DFT results

Compound & Symmetry & System & Functional & Result \\
\hline
NiO & Fm-3m & - & revTPSS & magnetization M 0.99 μ_B/atom \\
trigonal InGa$_5$As$_5$Sb & #156 & As$_{\mathrm{Ga}}^{0}$ defect (site 5 of 5), 36-site supercell & DFT (r2SCAN) & mean outward relaxation of the nearest neighbours around the defect 0.141 Å; largest displacement magnitude among host-lattice atoms 0.159 Å \\
rhombohedral GeSiO$_3$ & #148 & two-dimensional crystal, 2 ML & HSE06@PBE & computed minimum direct band gap 4.896 eV \\
FeSi-type OsSi & #198 & (001) surface, 7.2-Å-thick slab & DFT-PBE & mean nearest-neighbor separation 2.395 Å; separation of the film's two opposite outermost atomic planes 5.616 Å; shortest interatomic distance 2.347 Å \\